Simulation summary

H2O adsorbed on a full inhibitor layer of pivalic acid (bound by tBuCOOH + OH* → C5H9O2* + H2O; 2.8 per nm²) on amorphous SiO2 with 4.1 OH per nm² (1.45 nm² cell) was studied in transition-state theory on optB88-vdW//r2SCAN+rVV10 (remark: r2SCAN+rVV10 missed its lab check on layers' densities and losses; one patch of a glass that a learned potential made; the slab has a lower form), where its Arrhenius activation energy of molecular desorption (250 °C) equals 0.44 eV, its log10 of the rate constant of molecular desorption in s⁻¹ (150 °C) equals 9.3, its log10 of the rate constant of molecular desorption in s⁻¹ (250 °C) equals 10.3, its log10 of the rate constant of molecular desorption in s⁻¹ (350 °C) equals 11.0 and its log10 of the rate constant of molecular desorption in s⁻¹ (450 °C) equals 11.4. Within DFT-PBEsol, Ir/Cu(111) (single adatom, B step, triangular microfacet) (remark: the same calculation in r2SCAN+rVV10 missed its lab check on metal adatoms; the adatom is metastable, as it's lower once it enters or rearranges the surface) is found to have an adsorption energy at the step's foot, from the free atom (negative if bound) of -6.301 eV. Within DD-PBE0, N on O's site in amorphous Ga-Zn oxide (Ga:Zn = 1:5) (at an O site originally bonded to Ga at 1.81 Å, Zn at 1.86 Å, Zn at 1.92 Å, Fermi level at the conduction band minimum, against ½N2 and ½O2) (remark: a learned potential made the glass; not checked against measurements, and a related check on crystals missed; a single hole may be bound too weakly; one site in one model) is found to have a formation energy (charge 0) of 4.52 eV. the P-4m2 phase of Si3Ge with aluminum substituted for 2.08% of its silicon atoms (7.5×10²⁰ dopants per cm³) (ordered alloy, periodic array of neutral dopants, site beside 2 Si and 2 Ge, at the undoped r2SCAN lattice, site symmetry mm2, no spin-orbit coupling) was studied in DFT (r2SCAN) (remark: not checked against measurements; another form is close in energy, and other methods may prefer it), where its Fermi level below the valence band edge (undoped host with as many holes in rigid bands) equals 0.285 eV and its density of states at the Fermi level (undoped host with as many holes in rigid bands) equals 4.4e+21 per eV per cm³. Gallium on the carbon site in 4H-SiC (hexagonal C position in the 4H lattice, charge q = +1, 2 unpaired e⁻, free-carrier scattering omitted, directional avg.) was studied in PBEsol (partly with r2SCAN force constants) + T-matrix and Boltzmann transport (remark: the same calculation in r2SCAN missed its lab check on dopants that give free carriers; the defect's scattering is probably a little low; leaves out scattering by the defect's spin or reorientation; rough, as it's largely extrapolated to long waves; from a small supercell, whose images affect the defect strongly; sensitive to a small gap between the defect's levels), where its lattice thermal conductivity at 300 K (1e21 defects/cm³) equals 42.8 W/(m K). Sulfur on the oxygen site in monoclinic ZrO2 (3-fold Zr-coordinated O site, mean distance 2.09 Å, total magnetic moment 1 μB for q = +1 and 0 μB for q = 0) was studied in DD-r2SCAN (remark: it has rearranged away from the named sites; one charge is never the lowest (negative U); such values missed their lab check), where its relaxation energy (charge +1, from the geometry of charge 0) equals 1.05 eV, its Huang Rhys factor (charge +1, from the geometry of charge 0) equals 28, its effective phonon energy (charge +1, along the +1/0 configuration coordinate) equals 32 meV, its relaxation energy (charge 0, from the geometry of charge +1) equals 1.46 eV, its Huang Rhys factor (charge 0, from the geometry of charge +1) equals 35 and its effective phonon energy (charge 0, along the +1/0 configuration coordinate) equals 37 meV. Within DFT (r2SCAN), a tantalum interstitial in cubic BP (remark: the spin is unsure; a lower state may be missing) is found to have a unpaired electrons (charge +2) of 1, a unpaired electrons (charge +1) of 0.0, a unpaired electrons (charge 0) of 1, a unpaired electrons (charge -1) of 0.0, a local moment on the Ta atom (charge +2, in its PAW sphere) of 0.28 μB and a local moment on the Ta atom (charge 0, in its PAW sphere) of 0.19 μB. gaseous SiMe2(OMe) (name: methoxodimethylsilicon) was studied in PBE0-D3(BJ)//ωB97X-D3(BJ) (remark: not checked against measurements), where its vertical ionization energy equals 7.25 eV, its adiabatic ionization energy equals 6.03 eV, its vertical electron affinity equals 0.22 eV, its adiabatic electron affinity equals 0.82 eV and its anion vertical detachment energy equals 1.41 eV. An N atom (bonded to 3 C; one of 2 alike) of intact adsorbed 1,3-dimethylimidazol-2-ylidene on Ru(0001) with one fcc-bound H atom per top-layer Ru atom (areal coverage of 0.99 per square nanometer) was studied in r2SCAN ΔSCF on r2SCAN+rVV10 geometries (remark: not checked against measurements; at best metastable, as a reacted form is lower; the hole is probably overscreened in this small cell), where its core-level N 1s binding-energy shift (relative to N bonded to 3 C in gaseous IMe, after adding the adsorbate-free surface's work function) equals -0.07 eV and its final-state (screening) part of the N 1s shift (relative to N bonded to 3 C in gaseous IMe, after adding the adsorbate-free surface's work function) equals -2.20 eV. A phosphorus interstitial in monoclinic As2Se3 (using elemental reference phases for the atomic chemical potentials) was studied in hybrid DFT (HSE06) (remark: a lower state may be missing; not checked against measurements), where its formation energy with Fermi level in mid gap equals 1.57 eV, its most stable charge with Fermi level in mid gap equals -1 e, its formation energy with Fermi level at valence band top (charge +3) equals -0.13 eV, its formation energy with Fermi level at valence band top (charge +1) equals 0.91 eV, its formation energy with Fermi level at valence band top (charge -1) equals 2.60 eV and its formation energy with Fermi level at valence band top (charge -3) equals 6.18 eV. A chlorine interstitial in Ta2Si in I4/mcm was studied in DFT-PBEsol (remark: not checked against measurements), where its formation energy relative to that of Cl's most stable site (extreme Ta-rich limit, where a native defect costs no energy) equals 3.67 eV, its formation energy relative to that of Cl's most stable site (extreme Si-rich limit, where a native defect costs no energy) equals 2.52 eV and its formation energy relative to that of Cl's most stable site (chemical potentials midway between their two extremes) equals 1.74 eV. Within DFT (r2SCAN), fluorine incorporated in place of oxygen in an amorphous oxide of In, Ga and Zn in the atomic ratio 1:2:1 (at an O site originally bonded to Ga at 1.83 Å, Zn at 1.91 Å, Ga at 1.97 Å, Fermi level at the conduction band minimum, against ½F2 and ½O2) (remark: a learned potential made the glass; not checked against measurements; one site in one model; may include the glass's own relaxation; the ion has left its site, so it's more like an interstitial near a neutral vacancy) is found to have a formation energy (charge -1) of 0.48 eV. Within PBEsol + Kubo-Greenwood, copper atoms randomly occupying aluminum lattice sites in CuAl in C2/m (c = 3.0/100 per lattice site, or 6% relative to Al sites only, static ions, directional average) (remark: not checked against measurements; the extrapolation to zero broadening is over 20% unsure; may be somewhat high, as the method gives the perfect crystal a resistivity too) is found to have a residual resistivity of 6.3 μΩ cm and a residual resistivity per defect concentration of 2.1 μΩ cm per % of sites. gaseous Sr(thd)2(thf)4 (from the crystal with space group C2/c, 2 formula units per primitive cell) was studied in rev-vdW-DF2, where its dipole moment equals 0.90 D and its mean Sr-O bond length equals 2.591 Å. Within DFT (r2SCAN), a Ga atom (bonded to 5 O; 3.82 Å from the defect) at interstitial H (charge +1; as a hydroxyl; nearest metals Zn at 2.3 Å, In at 2.7 Å, In at 2.7 Å, In at 2.8 Å and Zn at 3.0 Å) in a-InGaZnO4 obtained at a quenching rate of 3 K ps⁻¹ (remark: not checked against measurements; a learned potential made the glass; without the cell's charged background, about 0.2 eV higher per unit of positive charge; with the core hole its sign may differ) is found to have an initial-state Ga 1s binding-energy shift (relative to its element's mean in the defect-free film) of 0.39 eV and an initial-state Ga 1s binding-energy shift (relative to the same atom without the defect) of -0.01 eV. adsorbed Co(CO) on Co(0001) was studied in optB88-vdW//rev-vdW-DF2 (remark: the same calculation in rev-vdW-DF2 missed its lab check), where its formation energy (against Co(s), CH4(g), H2O(g) and H2(g)) equals 1.99 eV. Within ωB97M-V/SMD//B3LYP-D4, the first reaction intermediate formed when HF breaks the In-Sb bond of InCl2(H2O)-SbH2 (a model cluster for InSb) in water (3 further explicit waters, etchant at 1 mol/L, a path on which the metal first binds the new group; at this point: with the bond whole and a new group other than water on the metal) is found to have a In-Sb Wiberg bond order (bond to the leaving group) of 1, an intrinsic atomic orbital charge on the central In of 0.97 e, an intrinsic atomic orbital charge on the leaving Sb of 0.18 e and a In-F Wiberg bond order (new bond) of 0.35. the GeH(SiH3)2-GeH3/H2O etch reaction (SiGe cluster model, Ge-Ge bond breaking, aqueous) (+3 explicit H2O, pure H2O, direct, no adduct) was studied in ωB97M-V/C-PCM//B3LYP-D4 (remark: this method missed its lab check), where its Gibbs energy of the reactant complex relative to the separated reactants (25 °C) equals 31.5 kJ/mol, its Gibbs energy of the first transition state relative to the separated reactants (Ge-O forms and Ge-Ge breaks, 25 °C) equals 191.4 kJ/mol, its Gibbs energy of the intermediate relative to the separated reactants (with the bond broken and a new group on the center, 25 °C) equals 182.0 kJ/mol and its Gibbs energy of the product complex relative to the separated reactants (25 °C) equals 57.5 kJ/mol. Within r2SCAN-D4/SMD//B3LYP-D4, the aqueous cleavage of the Si-Si bond of Si(OSiH3)2(SiH3)-SiH3 (a cluster model of silicon under its native oxide) by HF (3 further explicit waters, etchant at 1 mol/L, associative path) (remark: this method missed its lab check) is found to have a Gibbs energy of the reactant complex relative to the separated reactants (25 °C) of 36.9 kJ/mol, a Gibbs energy of the first transition state relative to the separated reactants (Si-F forms and 2 H transfers, 25 °C) of 45.4 kJ/mol, a Gibbs energy of the intermediate relative to the separated reactants (adduct, 25 °C) of 46.9 kJ/mol, a Gibbs energy of the second transition state relative to the separated reactants (Si-Si breaks and 2 H transfers, 25 °C) of 79.2 kJ/mol and a Gibbs energy of the product complex relative to the separated reactants (25 °C) of -90.9 kJ/mol. Within ωB97M(2) with measured sublimation enthalpies and rev-vdW-DF2's formation energy of the solid, the reaction Ti(N(CH3)2)2Cl2(g) + 5/4 Al(CH3)3(g) → TiAl(s) + 1/4 Al(CH3)Cl2(g) + 2 CH3NCH2(g) + 3/2 CH3Cl(g) + 2 CH4(g) (remark: the same calculation in ωB97M-V missed its lab check) is found to have a reaction enthalpy at 298 K of 3.43 eV. the reaction AlF2* → AlF* + F* on Al-terminated RuAl(100) was studied in r2SCAN+rVV10//rev-vdW-DF2 (remark: this method puts whole depositions too far uphill), where its reaction energy (each species adsorbed separately) equals 0.57 eV. The etch step (*N)3Si(NH2) + HCl(g) → (*N)2SiCl(NH2) + *NH (HCl breaking the Si-N back bond) on a-Si3N4 surface model with 4.3 NH2 sites and 4.3 NH sites per nm² (reacting Si initially has N nearest neighbors at 1.72, 1.75, 1.77 and 1.77 Å and loses its bond to the one at 1.77 Å, 1.16 nm² cell) was studied in r2SCAN+rVV10 (remark: its edge-sharing tetrahedra may be unusually reactive; one patch of a glass that a learned potential made; one site of one small amorphous model; the surface is metastable, as it has a lower form), where its length of the new Si-Cl bond in the product equals 2.08 Å and its length of the new N-H bond in the product equals 1.02 Å. Within PBEsol on r2SCAN geometries, vacancy-assisted cobalt migration in TaSi2 in P6222 (substitutional on the Si site, paired with V_Si) is found to have a magnetic moment of Co (in the lowest state) of 0.0 μB. Within DFT (r2SCAN), Ru_Co at the Σ11 (113)[1-10] symmetric tilt grain boundary in CaF2-type CoSi2 (solute replacing Co at 2.0 Å from the GB plane, coverage of 1 atom per 0.94 nm²) (remark: not checked against measurements) is found to have a segregation energy from a substitutional site in bulk CoSi2 (negative if bound) of -0.20 eV. Within DFT-PBEsol, silicon atoms randomly occupying palladium lattice sites in PdSi in Pnma (defect-to-lattice-site ratio 6.2:100, corresponding to 12% of the palladium positions) (remark: a cell changed shape, which a film might not allow) is found to have a typical distance from Pd to the nearest Pd of 2.81 Å, a typical distance from Pd to the nearest Si of 2.43 Å and a typical distance from Si to the nearest Si of 2.56 Å. Within HSE06 ΔSCF on r2SCAN geometries, a carbon interstitial in AlN (charge -2, atom: C with 1 N at 1.54 Å and 4 Al at 1.80 to 2.01 Å, part of the defect) (remark: such values missed their lab check) is found to have a core-level C 1s binding-energy shift (relative to C on N's site at charge -1) of -0.11 eV. Within B3LYP-D4/C-PCM with no outer waters, [Cd(C2H2N3)(H2O)5]⁺(aq) (octahedral, singlet, ligand bound by 1 ring N; ligand, in any protonation state: 1,2,4-triazole) is found to have a highest harmonic wavenumber of 3830 cm-1. Within DFT (r2SCAN), Ba on Hf's site next to interstitial H in monoclinic HfO2 in P21/c (charge -1, C1 symmetry, atom: the defect's H, with 1 O, 1 Hf and 1 Ba as neighbours) is found to have a single-atom (Einstein) wavenumber (stiffest axis, with all other atoms held) of 3446 cm-1, a single-atom (Einstein) wavenumber (middle axis, with all other atoms held) of 913 cm-1 and a single-atom (Einstein) wavenumber (softest axis, with all other atoms held) of 603 cm-1. Within scalar-relativistic Hartree-Fock, an isolated system of one neutral zinc atom and one neutral barium atom (most stable electronic state found within the spin-unrestricted approach) (remark: unlike r2SCAN's) is found to have a net number of unpaired spins (0.3 Å apart) of 2, a net number of unpaired spins (0.35 Å apart) of 2 and a net number of unpaired spins (0.4 Å apart) of 2. LuTe3 in Cmcm (r2SCAN structure, axes a < c < b) was studied in r2SCAN with spin–orbit coupling + Boltzmann transport with a constant relaxation time (remark: the same calculation in r2SCAN missed its lab check on Hall coefficients for a constant mean free path; without dispersion, so weakly bound layers or chains may lie too far apart; so anisotropic that a polycrystal's value can lie far from the mean; numerically unsure, as it hardly conducts in one direction), where its ordinary weak-field Hall coefficient at 295 K (negative if electron-like) (field along a) equals -7.54 ×10⁻¹⁰ m³/C, its ordinary weak-field Hall coefficient at 295 K (negative if electron-like) (field along b) equals 0.574 ×10⁻¹⁰ m³/C, its ordinary weak-field Hall coefficient at 295 K (negative if electron-like) (field along c) equals -14.6 ×10⁻¹⁰ m³/C and its ordinary weak-field Hall coefficient at 295 K (negative if electron-like) (averaged over directions) equals -7.18 ×10⁻¹⁰ m³/C. An ordered monolayer of the alkyne C10H18 (R-C≡CH → RCC* + ½ H2, R = octyl) on bare Au(111) (5.49 molecules per nm², 2 per cell) was studied in r2SCAN+rVV10 on rev-vdW-DF2 geometries (remark: not checked against measurements; without the herringbone reconstruction), where its reaction energy per molecule (from the uncoated surface and the gas, negative if favourable) equals -0.49 eV and its work function of the uncoated surface equals 5.28 eV. the gas-phase reaction SiH3(iBu) → SiH2 + isobutane was studied in transition-state theory on CCSD(T)//PBE0-D3(BJ) (remark: not checked against measurements), where its log10 of the high-pressure rate constant in s⁻¹ (200 °C) equals -18.5, its log10 of the high-pressure rate constant in s⁻¹ (300 °C) equals -12.9 and its log10 of the high-pressure rate constant in s⁻¹ (400 °C) equals -9.0.